Computed values

When MgGa2HfO6 (R3) is calculated with DFT (PBEsol), the lowest zone-centre optic mode frequency (negative when imaginary) is 140.2 cm^-1, the direction-averaged optical dielectric constant is 4.314, the static refractive index n(0) averaged over directions is 2.077 and the birefringence Δn (ne − no) is -0.050.

We ran DFT (PBEsol) on TaNb5S6 (P-31m, no. 162) and found that its volume is 15.1 A^3/atom.

When Z phase (TaCrN) is calculated with HSE06 hybrid DFT (remark: without LO-TO splitting), the highest phonon wavenumber at q = 0 (without LO–TO splitting) is 614 cm^-1.

We ran r2SCAN meta-GGA on Ca3S2Se (P-3m1, no. 164) (-1.2% (10-10) biaxial strain) (remark: without LO-TO splitting) and found that its highest phonon wavenumber at q = 0 (without LO–TO splitting) is 316 cm^-1.

When Ga2AlP2Sb (I-4m2, no. 119) (4.5 GPa) is calculated with PET-OMat-S (machine-learned potential), the lattice thermal conductivity at room temperature, averaged over x, y and z is 16.71 W/m·K, the lattice thermal conductivity perpendicular to the c axis at room temperature is 20.06 W/m·K and the direction-averaged lattice contribution to the thermal conductivity at room temperature with every element isotopically pure is 16.96 W/m·K.

When CaF2-type FeSi2 is calculated with PET-OMat-S (machine-learned potential), the lowest zone-centre optic mode frequency (negative when imaginary) is 298.0 cm^-1.

When TlMgInCl6 (P312) is calculated with r2SCAN meta-GGA, the volume is 29.3 A^3/atom.

We ran r2SCAN meta-GGA on BaLuO6I (P312, no. 149) and found that its cell length a is 5.549 angstrom, its length of lattice vector c is 5.579 angstrom, its density is 5.973 g/cm3 and its mean nearest-neighbour (NN) spacing is 2.017 angstrom.

When AuCuCoSn (P3m1, no. 156) is calculated with DFT (PBEsol), the elastic constant C13 is 90.89 GPa, the elastic constant C33 is 184.8 GPa, the elastic constant C44 is 36.94 GPa, the intraband plasma frequency ωp (isotropic average) is 3.948 eV, the in-plane Drude plasma frequency is 4.143 eV and the Drude plasma frequency for light polarized along c is 3.526 eV.

When NbWGe (P-62m) is calculated with PET-OMAD-S (machine-learned potential), the lowest zone-centre optic mode frequency (negative when imaginary) is 96.87 cm^-1.

When Sr4NiPtCu2P4 (Imm2, no. 44) (-2% (001) biaxial strain) is calculated with DFT (PBEsol), the lowest zone-centre optic mode frequency (negative when imaginary) is 82.48 cm^-1.

When ordered GeS0.25Se0.25Te0.5 (R3m, no. 160) is calculated with PET-OMat-S (machine-learned potential), the lowest zone-centre optic mode frequency (negative when imaginary) is 29.59 cm^-1.

We ran DFT (PBEsol) on Be2PN3 (Cmc21, no. 36) and found that its static refractive index n(0) averaged over directions is 2.162.

When ordered Cd0.75Hg0.25Te (P-4m2, no. 115) is calculated with HSE06@PBE, the calculated minimum direct energy gap is 1.043 eV. Experiment gives Cd0.75Hg0.25Te (alloy, F-43m) an optical gap of 1.15 eV (film, electrodeposited as x = 0.72, annealed at 300 C with Hg loss, optical absorption).

We ran PET-MAD-S 1.6 (machine-learned potential) on AlIn3N2PAs (P1) (-3% uniaxial strain along [001]) and found that its E_strained − E_unstrained is 6.588 meV/atom and its uniaxial stress (+ tensile, − compressive) is -3.648 GPa.

When BaNbRhAs2 (I-4m2) is calculated with r2SCAN meta-GGA, the ρλ product along [001] is 57.24 10⁻¹⁶ Ω m².

When PbSi6C7 (R3m) is calculated with HSE06 hybrid DFT, the calculated band gap is 0.88 eV.

When ordered Sn0.3Si0.7 (I-4m2, no. 119) ([110] axis strained uniaxially by +3%) is calculated with HSE06 hybrid DFT (remark: doubtful: the average over energy may be far from the value at the Fermi level itself, and can even change the other way), the density of electronic states g(E) within roughly 0.2 eV on either side of the Fermi level is 0.056 states/eV per atom.

When AsSeBr (P3m1) is calculated with rev-vdW-DF2 (remark: doubtful), the lattice thermal conductivity parallel to c (300 K) is 1.079 W/m·K.

When Pd2CuIn (I4/mmm, no. 139) is calculated with r²SCAN+rVV10, the heat of formation is -0.46 eV atom⁻¹.

When Cd2ZnS2Te (P3m1, no. 156) is calculated with DFT (PBEsol) (remark: without LO-TO splitting), the highest phonon wavenumber at q = 0 (without LO–TO splitting) is 295 cm^-1.

When cubic SrCl2 (biaxially strained by +2.4% in the (111) plane, cell otherwise fixed) is calculated with HSE03, the calculated band gap is 6.17 eV. In experiments on unstrained SrCl2 (Fm-3m), the band gap is 7.5 eV.

When CaPdP2O6 (R3, no. 146) is calculated with r2SCAN meta-GGA (remark: doubtful), the directionally averaged hole effective mass (harmonic mean) is 3.440 m₀.

We ran DFT (PBEsol) on TiHfNi (Fmmm, no. 69) and found that its lowest zone-centre optic mode frequency (negative when imaginary) is 91.43 cm^-1, its EPC constant λ is 0.605 and its electronic mean free path ℓ at room temperature is 1.887 nm.